We ran hybrid DFT (HSE06) on Pd_Cd in zinc-blende CdS (space group No. 216) and found that its shortest Pd–S bond length, q = +2 is 2.22 Å, its displacement of Pd from the lattice site in charge state +2 is 1.26 Å, its shortest Pd–S bond length, q = +1 is 2.40 Å, its displacement of Pd from the lattice site in charge state +1 is 0.03 Å, its shortest Pd–S bond length, q = -1 is 2.44 Å and its displacement of Pd from the lattice site in charge state -1 is 0.02 Å.